DFT results

Crystal	Case	Method	Remark	C 1s core-level binding energy (CLBE, from the surface's pre-adsorption vacuum level, aligned to one measured peak) [eV]
α-cristobalite SiO2(101) with 4.9 single silanols per nm²	C atom (in C12H15Hf; bonded to 3 C and Hf; one of 2 alike) of the adsorbed product of the step O-Hf(MeCp)2(OMe)* → O-HfH(MeCp)2* + H2C=O (earlier: Hf(MeCp)2Me(OMe) binds at O-H and loses Me as CH4), coverage 0.61 per nm²	PBEsol ΔSCF on r2SCAN+rVV10 geometries	its lab check passed, but had no case like this; the product may have lower forms	290.63